DFT results

We ran PBEsol on LaNiIn₄ in Cmcm, orthorhombic (relaxed using the r2SCAN functional, a the shortest axis and b the longest) and found that its a-axis ρ₀λ figure of merit in the constant-mean-free-path approximation is 15.7 ×10⁻¹⁶ Ω m², its product of bulk resistivity and electron mean free path for current along b, with constant mean free path is 28.7 ×10⁻¹⁶ Ω m², its ρλ along the c axis at constant λ is 17.4 ×10⁻¹⁶ Ω m² and its ρ·λ (constant-MFP model, with ρ taken as 3/Tr σ) is 19.2 ×10⁻¹⁶ Ω m².
We ran HSE06 on Na₂Li₅Sn₄ in R-3m, rhombohedral (structure optimized with r2SCAN) and found that its a-axis ρ₀λ figure of merit in the constant-mean-free-path approximation is 25.1 ×10⁻¹⁶ Ω m², its ρλ along the c axis at constant λ is 506 ×10⁻¹⁶ Ω m² and its ρ·λ (constant-MFP model, with ρ taken as 3/Tr σ) is 36.7 ×10⁻¹⁶ Ω m².
When TlTe in I4/mcm (r2SCAN structure) is calculated with HSE06 (remark: without dispersion, so weakly bound layers or chains may lie too far apart), the a-axis ρ₀λ figure of merit in the constant-mean-free-path approximation is 138 ×10⁻¹⁶ Ω m², the ρλ along the c axis at constant λ is 25.7 ×10⁻¹⁶ Ω m² and the ρ·λ (constant-MFP model, with ρ taken as 3/Tr σ) is 56.2 ×10⁻¹⁶ Ω m².
When Ni₃Sn in Pmmn, orthorhombic (relaxed using the r2SCAN functional, a the shortest axis and b the longest) is calculated with r2SCAN + spin-orbit coupling, the a-axis ρ₀λ figure of merit in the constant-mean-free-path approximation is 8.92 ×10⁻¹⁶ Ω m², the product of bulk resistivity and electron mean free path for current along b, with constant mean free path is 13.1 ×10⁻¹⁶ Ω m², the ρλ along the c axis at constant λ is 9.63 ×10⁻¹⁶ Ω m² and the ρ·λ (constant-MFP model, with ρ taken as 3/Tr σ) is 10.3 ×10⁻¹⁶ Ω m².
We ran LAK on Ru2B3 in P63/mmc (remark: not checked against measurements) and found that its a-axis ρ₀λ figure of merit in the constant-mean-free-path approximation is 13.3 ×10⁻¹⁶ Ω m², its ρλ along the c axis at constant λ is 19.3 ×10⁻¹⁶ Ω m² and its (ρ₀λ)_avg, average over transport directions, constant mean free path is 14.8 ×10⁻¹⁶ Ω m².
We ran LAK on 1T'-tantalum ditelluride (r²SCAN geometry, b < c < a setting) (remark: without dispersion, so weakly bound layers or chains may lie too far apart) and found that its ρ·λ (constant-MFP model, with ρ taken as 3/Tr σ) is 38.8 ×10⁻¹⁶ Ω m².
When HfGeTe in P4/nmm, tetragonal (structure optimized with r2SCAN) is calculated with HSE06, the a-axis ρ₀λ figure of merit in the constant-mean-free-path approximation is 21.1 ×10⁻¹⁶ Ω m², the ρλ along the c axis at constant λ is 259 ×10⁻¹⁶ Ω m² and the ρ·λ (constant-MFP model, with ρ taken as 3/Tr σ) is 30.5 ×10⁻¹⁶ Ω m².
When TaNi₂Te₃ in P2₁/m, monoclinic (crystal structure from r2SCAN, cell edges b, a, c in order of increasing length) is calculated with HSE06 (remark: without dispersion, so weakly bound layers or chains may lie too far apart), the ρ·λ (constant-MFP model, with ρ taken as 3/Tr σ) is 40.6 ×10⁻¹⁶ Ω m².
We ran RPBE on Sc₂RuIn in P4/mmm, tetragonal (remark: not checked against measurements) and found that its a-axis ρ₀λ figure of merit in the constant-mean-free-path approximation is 23.5 ×10⁻¹⁶ Ω m², its ρλ along the c axis at constant λ is 12.2 ×10⁻¹⁶ Ω m² and its (ρ₀λ)_avg, average over transport directions, constant mean free path is 18.0 ×10⁻¹⁶ Ω m².
When Mg₂Ni₃P in R-3m, rhombohedral is calculated with HSE06 (remark: not checked against measurements), the a-axis ρ₀λ figure of merit in the constant-mean-free-path approximation is 15.4 ×10⁻¹⁶ Ω m², the ρλ along the c axis at constant λ is 6.94 ×10⁻¹⁶ Ω m² and the (ρ₀λ)_avg, average over transport directions, constant mean free path is 11.0 ×10⁻¹⁶ Ω m².
When LiC6 in P6/mmm (r2SCAN structure) is calculated with HSE06, the a-axis ρ₀λ figure of merit in the constant-mean-free-path approximation is 9.54 ×10⁻¹⁶ Ω m², the ρλ along the c axis at constant λ is 39.2 ×10⁻¹⁶ Ω m² and the ρ·λ (constant-MFP model, with ρ taken as 3/Tr σ) is 12.8 ×10⁻¹⁶ Ω m².
We ran PBEsol on Li₂AgAl in F-43m, cubic (structure optimized with r2SCAN) and found that its ρ₀ × λ, isotropic constant electron mean free path is 8.89 ×10⁻¹⁶ Ω m².
When YPb₂ in Cmcm, orthorhombic (at the r2SCAN equilibrium geometry, lattice constants ordered c < a < b) is calculated with LAK, the a-axis ρ₀λ figure of merit in the constant-mean-free-path approximation is 17.2 ×10⁻¹⁶ Ω m², the product of bulk resistivity and electron mean free path for current along b, with constant mean free path is 20.2 ×10⁻¹⁶ Ω m², the ρλ along the c axis at constant λ is 11.6 ×10⁻¹⁶ Ω m² and the ρ·λ (constant-MFP model, with ρ taken as 3/Tr σ) is 15.5 ×10⁻¹⁶ Ω m².
When TaRhGe in Pnma, orthorhombic (crystal structure from r2SCAN, cell edges b, a, c in order of increasing length) is calculated with LAK, the a-axis ρ₀λ figure of merit in the constant-mean-free-path approximation is 70.1 ×10⁻¹⁶ Ω m², the product of bulk resistivity and electron mean free path for current along b, with constant mean free path is 56.1 ×10⁻¹⁶ Ω m², the ρλ along the c axis at constant λ is 79.2 ×10⁻¹⁶ Ω m² and the ρ·λ (constant-MFP model, with ρ taken as 3/Tr σ) is 67.1 ×10⁻¹⁶ Ω m².
We ran HSE06 on Rh₂Ga₉ in Pc, monoclinic (crystal structure from r2SCAN, cell edges b, a, c in order of increasing length) and found that its ρ·λ (constant-MFP model, with ρ taken as 3/Tr σ) is 31.2 ×10⁻¹⁶ Ω m².
When LaBi (lanthanum bismuthide) in Fm-3m, cubic (structure optimized with r2SCAN) is calculated with LAK (remark: without dispersion, so weakly bound layers or chains may lie too far apart; its Fermi surface is small, so slight doping could change this greatly), the ρ₀ × λ, isotropic constant electron mean free path is 156 ×10⁻¹⁶ Ω m².
We ran HSE06 on β′-AuZn (remark: not checked against measurements; the lattice has imaginary phonons at 295 K in one or more functionals) and found that its ρ₀ × λ, isotropic constant electron mean free path is 8.32 ×10⁻¹⁶ Ω m².
When BaSi₂ (barium disilicide) in P6/mmm, hexagonal (structure optimized with r2SCAN) is calculated with PBEsol (remark: the lattice has imaginary phonons at 295 K in one or more functionals), the a-axis ρ₀λ figure of merit in the constant-mean-free-path approximation is 9.46 ×10⁻¹⁶ Ω m², the ρλ along the c axis at constant λ is 30.2 ×10⁻¹⁶ Ω m² and the ρ·λ (constant-MFP model, with ρ taken as 3/Tr σ) is 12.3 ×10⁻¹⁶ Ω m².
We ran r2SCAN + spin-orbit coupling on C14 Laves phase CsNa₂ in P6₃/mmc, hexagonal (structure optimized with r2SCAN) and found that its a-axis ρ₀λ figure of merit in the constant-mean-free-path approximation is 34.4 ×10⁻¹⁶ Ω m², its ρλ along the c axis at constant λ is 42.9 ×10⁻¹⁶ Ω m² and its ρ·λ (constant-MFP model, with ρ taken as 3/Tr σ) is 36.8 ×10⁻¹⁶ Ω m².
When Zr₃Al₄C₆ in R-3m, rhombohedral (structure optimized with r2SCAN) is calculated with r2SCAN + spin-orbit coupling, the a-axis ρ₀λ figure of merit in the constant-mean-free-path approximation is 26.6 ×10⁻¹⁶ Ω m², the ρλ along the c axis at constant λ is 242 ×10⁻¹⁶ Ω m² and the ρ·λ (constant-MFP model, with ρ taken as 3/Tr σ) is 37.8 ×10⁻¹⁶ Ω m².
When Li₂PtH₂ in Immm, orthorhombic (r2SCAN-optimized geometry with lattice parameters a < b < c) is calculated with r2SCAN + spin-orbit coupling, the a-axis ρ₀λ figure of merit in the constant-mean-free-path approximation is 16.7 ×10⁻¹⁶ Ω m², the product of bulk resistivity and electron mean free path for current along b, with constant mean free path is 23.0 ×10⁻¹⁶ Ω m², the ρλ along the c axis at constant λ is 485 ×10⁻¹⁶ Ω m² and the ρ·λ (constant-MFP model, with ρ taken as 3/Tr σ) is 28.5 ×10⁻¹⁶ Ω m².
We ran LAK on MgCuSn in F-43m, cubic (structure optimized with r2SCAN) and found that its ρ₀ × λ, isotropic constant electron mean free path is 10.7 ×10⁻¹⁶ Ω m².
We ran PBEsol on ZrVP in Pnma, orthorhombic (crystal structure from r2SCAN, cell edges b, a, c in order of increasing length) and found that its a-axis ρ₀λ figure of merit in the constant-mean-free-path approximation is 17.4 ×10⁻¹⁶ Ω m², its product of bulk resistivity and electron mean free path for current along b, with constant mean free path is 22.7 ×10⁻¹⁶ Ω m², its ρλ along the c axis at constant λ is 19.4 ×10⁻¹⁶ Ω m² and its ρ·λ (constant-MFP model, with ρ taken as 3/Tr σ) is 19.6 ×10⁻¹⁶ Ω m².
When WC-type tantalum nitride is calculated with r2SCAN (VASP) (remark: not checked against measurements), the a-axis ρ₀λ figure of merit in the constant-mean-free-path approximation is 235 ×10⁻¹⁶ Ω m², the ρλ along the c axis at constant λ is 454 ×10⁻¹⁶ Ω m² and the (ρ₀λ)_avg, average over transport directions, constant mean free path is 280 ×10⁻¹⁶ Ω m².
When C15 LaOs2 in Fd-3m (r2SCAN structure) is calculated with r2SCAN + spin-orbit coupling, the ρ₀ × λ, isotropic constant electron mean free path is 11.7 ×10⁻¹⁶ Ω m².
When tr6-calcium disilicide (structure optimized with r2SCAN) is calculated with HSE06, the a-axis ρ₀λ figure of merit in the constant-mean-free-path approximation is 41.0 ×10⁻¹⁶ Ω m², the ρλ along the c axis at constant λ is 82.4 ×10⁻¹⁶ Ω m² and the ρ·λ (constant-MFP model, with ρ taken as 3/Tr σ) is 49.2 ×10⁻¹⁶ Ω m².
When LuB₄ (lutetium tetraboride) in P4/mbm, tetragonal (structure optimized with r2SCAN) is calculated with r2SCAN, the a-axis ρ₀λ figure of merit in the constant-mean-free-path approximation is 40.6 ×10⁻¹⁶ Ω m², the ρλ along the c axis at constant λ is 18.1 ×10⁻¹⁶ Ω m² and the ρ·λ (constant-MFP model, with ρ taken as 3/Tr σ) is 28.7 ×10⁻¹⁶ Ω m².
When cubic perovskite CsAuCl₃ (structure optimized with r2SCAN) is calculated with r2SCAN (remark: without dispersion, so weakly bound layers or chains may lie too far apart), the ρ₀ × λ, isotropic constant electron mean free path is 30.6 ×10⁻¹⁶ Ω m².
When Ca₂MgPd₂ in Immm, orthorhombic (r2SCAN-optimized geometry with lattice parameters a < b < c) is calculated with HSE06, the a-axis ρ₀λ figure of merit in the constant-mean-free-path approximation is 12.6 ×10⁻¹⁶ Ω m², the product of bulk resistivity and electron mean free path for current along b, with constant mean free path is 14.3 ×10⁻¹⁶ Ω m², the ρλ along the c axis at constant λ is 16.5 ×10⁻¹⁶ Ω m² and the ρ·λ (constant-MFP model, with ρ taken as 3/Tr σ) is 14.3 ×10⁻¹⁶ Ω m².
When La₂Rh₂In in P4/mbm, tetragonal (structure optimized with r2SCAN) is calculated with HSE06, the a-axis ρ₀λ figure of merit in the constant-mean-free-path approximation is 30.8 ×10⁻¹⁶ Ω m², the ρλ along the c axis at constant λ is 15.0 ×10⁻¹⁶ Ω m² and the ρ·λ (constant-MFP model, with ρ taken as 3/Tr σ) is 22.9 ×10⁻¹⁶ Ω m².
We ran TASK on CuBe2 in Fd-3m (remark: not checked against measurements) and found that its ρ₀ × λ, isotropic constant electron mean free path is 13.1 ×10⁻¹⁶ Ω m².
We ran HSE06 on WNi₄ in I4/m, tetragonal (structure optimized with r2SCAN) and found that its a-axis ρ₀λ figure of merit in the constant-mean-free-path approximation is 15.9 ×10⁻¹⁶ Ω m², its ρλ along the c axis at constant λ is 7.89 ×10⁻¹⁶ Ω m² and its ρ·λ (constant-MFP model, with ρ taken as 3/Tr σ) is 11.9 ×10⁻¹⁶ Ω m².